Computed values

When Sr4SbBr5(010) surface (space group C2/m, no. 12) (9.2 Å thick) is calculated with HISS, the theoretical energy band gap is 1.78 eV.
We ran vdW-DF-C09 on Nb5Ir7 (space group Pmm2) and found that its electronic density of states near the Fermi level (within about 0.4 eV) is 0.808 states/eV per atom.